Computed values

Compound	Case	Functional	Remark	Result
gas-phase DEA reaction e⁻ + GeI → Ge⁻ + I	-	ωB97M-V//ωB97X-D3(BJ)	not checked against measurements	thermochemical onset at 0 K 1.62 eV
V_O in a-In-Ga-O (In:Ga = 1:5)	number of atoms: 180, sample index: 2	HSE06 + transition-state theory with r2SCAN prefactors	a learned potential made the glass; not checked against measurements	log10(D [cm²/s]) (q = +2, T = 100 °C) -22.8; log10(D [cm²/s]) (q = +2, T = 200 °C) -18.4; log10(D [cm²/s]) (q = +2, T = 300 °C) -15.6; log10(D [cm²/s]) (q = +2, T = 400 °C) -13.6
dissociation of adsorbed SiH$_{2}$I into SiH$_{2}$* and I* on Si-terminated TaSi$_{2}$(10-12)	-	RPBE//rev-vdW-DF2	-	reaction barrier measured from the adsorbed reactant 0.16 eV
(0001) surface of 4H-SiC with every top-layer Si atom terminated by a single OH	surface O atom (bonded to H and Si, and to Hf of the adsorbate; donating an H bond to O; level with the adsorbate-free surface's top heavy atom; one of 2 alike) beside the adsorbed product of the step O-H* + Hf(NMe2)4 → O-Hf(NMe2)3* + HNMe2, θ = 1.02 nm⁻²	HSE06 ΔSCF on r2SCAN+rVV10 geometries	its lab check passed, but had no case like this; an idealized termination; the product may have lower forms	BE(O 1s) relative to E$_{vac}$ of the surface prior to adsorption (single-line experimental calibration) 537.27 eV